Computed values

GdPSe2S2 (space group #2) / r²SCAN+rVV10 shifted to the HSE06 gap / refractive index at long wavelengths: 2.47 / electronic permittivity: 6.13 / refractive index at 589 nm: 2.64 / birefringence at long wavelengths: 0.148 / birefringence at 589 nm: 0.181 / onset of direct absorption at 1 per μm: 2.66 eV
WTaO6 (space group #225) / r2SCAN meta-GGA / states at the Fermi level: 0.32 per eV per atom